the third transition state in the aqueous cleavage of the Si-O bond of Si(OH)3-OB(OH)2 (a cluster model of borosilicate glass) by HF2⁻ with NH4⁺, 3 further explicit waters, etchant at 1 mol/L, its parts already together, associative path; at this point: Si-O breaks by ωB97M-V/SMD//B3LYP-D4 => Wiberg bond order (WBO) of the silicon–oxygen bond to the leaving group 0.21, partial charge on the central Si from IAO population analysis 1.96 e, IAO-derived partial atomic charge on the O being displaced -0.73 e
TS2 for NH3-assisted Si–O hydrolysis of Si(OSiH3)3-OH (SiO2 cluster model) in water, 3 further explicit waters, etchant at 1 mol/L, associative path; at this point: H transfer by ωB97M-V/SMD//B3LYP-D4 => Wiberg bond order (WBO) of the silicon–oxygen bond to the leaving group 0.67, partial charge on the central Si from IAO population analysis 1.86 e, IAO-derived partial atomic charge on the O being displaced -0.87 e
the second transition state in the aqueous cleavage of the Si-O bond of Si(OH)3-OSi(NH2)3 (a cluster model of silicon oxynitride) by water, 3 further explicit waters, in pure water, associative path; at this point: 2 H transfers by ωB97M-V/SMD//B3LYP-D4 => Wiberg bond order (WBO) of the silicon–oxygen bond to the leaving group 0.64, partial charge on the central Si from IAO population analysis 1.87 e, IAO-derived partial atomic charge on the O being displaced -1.02 e
the second transition state in the aqueous cleavage of the Si-O bond of Si(OH)2-O in the ring Si(OH)2O(SiH2O)4 (a cluster model of SiO2) by F⁻ with NH4⁺, 3 further explicit waters, etchant at 1 mol/L, its parts already together, associative path; at this point: Si-O breaks by ωB97M-V/SMD//B3LYP-D4 => Wiberg bond order (WBO) of the silicon–oxygen bond to the leaving group 0.21, partial charge on the central Si from IAO population analysis 1.94 e, IAO-derived partial atomic charge on the O being displaced -1.03 e
the intermediate in the aqueous cleavage of the Si-O bond of SiH2(SiH3)-OH (a cluster model of silicon) by acid hydrolysis with H3O⁺, 3 further explicit waters, etchant at 1 mol/L, associative path; at this point: adduct by ωB97M-V/SMD//B3LYP-D4 => Wiberg bond order (WBO) of the silicon–oxygen bond to the leaving group 0.18, partial charge on the central Si from IAO population analysis 0.80 e, IAO-derived partial atomic charge on the O being displaced -0.73 e
intermediate 2 of the aqueous Si(OH)3-OSi(OH)2F + HF reaction (Si-O bond breaking, cluster model of SiO2), 3 further explicit waters, etchant at 1 mol/L, associative path; at this point: adduct by ωB97M-V/SMD//B3LYP-D4 => Wiberg bond order (WBO) of the silicon–oxygen bond to the leaving group 0.37, partial charge on the central Si from IAO population analysis 1.93 e, IAO-derived partial atomic charge on the O being displaced -0.89 e, WBI(Si–F, new bond) 0.53
the third intermediate in the aqueous cleavage of the Si-N bond of SiF3-NHSiH3 (a cluster model of silicon nitride) by HF2⁻ with NH4⁺, 3 further explicit waters, etchant at 1 mol/L, its parts already together, associative path; at this point: adduct by ωB97M-V/SMD//B3LYP-D4 => WBI(Si–O, new bond) 0.45
the second transition state in the aqueous cleavage of the Si-O bond of Si(NH2)2(OH)-OSiH3 (a cluster model of silicon oxynitride) by H3PO4 with H3O⁺, 3 further explicit waters, etchant at 1 mol/L, its parts already together, associative path; at this point: H transfer by ωB97M-V/SMD//B3LYP-D4 => Wiberg bond order (WBO) of the silicon–oxygen bond to the leaving group 0.70, partial charge on the central Si from IAO population analysis 1.82 e, IAO-derived partial atomic charge on the O being displaced -1.01 e
fifth transition state in the aqueous cleavage of the Si-O bond of SiF3-OGa(OH)2(H2O) (a cluster model of a silicate of Ga) by H3PO4, 3 further explicit waters, etchant at 1 mol/L, associative path; at this point: Si-O breaks by ωB97M-V/SMD//B3LYP-D4 => Wiberg bond order (WBO) of the silicon–oxygen bond to the leaving group 0.06, partial charge on the central Si from IAO population analysis 2.00 e, IAO-derived partial atomic charge on the O being displaced -0.89 e
first intermediate in the aqueous cleavage of the Si-O bond of Si(CH3)2-O in the ring Si(CH3)2O(SiH2O) (a cluster model of a low-k organosilicate) by H3PO4, 3 further explicit waters, etchant at 1 mol/L, associative path; at this point: adduct by ωB97M-V/SMD//B3LYP-D4 => Wiberg bond order (WBO) of the silicon–oxygen bond to the leaving group 0.61, partial charge on the central Si from IAO population analysis 1.64 e, IAO-derived partial atomic charge on the O being displaced -0.98 e
third transition state in the aqueous cleavage of the Si-O bond of Si(OSiH3)(OH)F-OSiH3 (a cluster model of SiO2) by HF with H3PO4, 3 further explicit waters, etchant at 1 mol/L, its parts already together, associative path; at this point: Si-O breaks by ωB97M-V/SMD//B3LYP-D4 => Wiberg bond order (WBO) of the silicon–oxygen bond to the leaving group 0.22, partial charge on the central Si from IAO population analysis 2.01 e, IAO-derived partial atomic charge on the O being displaced -0.86 e
the fourth intermediate in the aqueous cleavage of the Si-O bond of Si(OH)F2-OSi(OH)3 (a cluster model of SiO2) by H2F3⁻, 3 further explicit waters, etchant at 1 mol/L, associative path; at this point: adduct by ωB97M-V/SMD//B3LYP-D4 => Wiberg bond order (WBO) of the silicon–oxygen bond to the leaving group 0.39, partial charge on the central Si from IAO population analysis 1.99 e, IAO-derived partial atomic charge on the O being displaced -0.87 e
IM3 in the aqueous-phase attack of H3PO4 on the Si-O bond of SiF3-OSi(OH)3 (SiO2 cluster model), 6 further explicit waters, etchant at 1 mol/L, associative path; at this point: adduct by ωB97M-V/SMD//B3LYP-D4 => Wiberg bond order (WBO) of the silicon–oxygen bond to the leaving group 0.41, partial charge on the central Si from IAO population analysis 1.95 e, IAO-derived partial atomic charge on the O being displaced -0.83 e
third transition state in the aqueous cleavage of the Si-O bond of Si-OH at a corner of the cube Si8O12, whose other corners bear H (a cluster model of SiO2) by water, 3 further explicit waters, in pure water, associative path; at this point: 2 H transfers by ωB97M-V/SMD//B3LYP-D4 => Wiberg bond order (WBO) of the silicon–oxygen bond to the leaving group 0.53, partial charge on the central Si from IAO population analysis 1.87 e, IAO-derived partial atomic charge on the O being displaced -0.86 e
third intermediate in the aqueous cleavage of the Si-O bond of Si(CH3)2(OH)-OH (a cluster model of a low-k organosilicate) by water, 3 further explicit waters, in pure water, associative path; at this point: adduct by ωB97M-V/SMD//B3LYP-D4 => Wiberg bond order (WBO) of the silicon–oxygen bond to the leaving group 0.52, partial charge on the central Si from IAO population analysis 1.68 e, IAO-derived partial atomic charge on the O being displaced -0.93 e
intermediate in the aqueous cleavage of the Si-O bond of Si(OSiH3)(CH3)2-OSiH3 (a cluster model of a low-k organosilicate) by HF with H3PO4, 3 further explicit waters, etchant at 1 mol/L, its parts already together, associative path; at this point: adduct by ωB97M-V/SMD//B3LYP-D4 => Wiberg bond order (WBO) of the silicon–oxygen bond to the leaving group 0.46, partial charge on the central Si from IAO population analysis 1.66 e, IAO-derived partial atomic charge on the O being displaced -0.98 e, WBI(Si–F, new bond) 0.39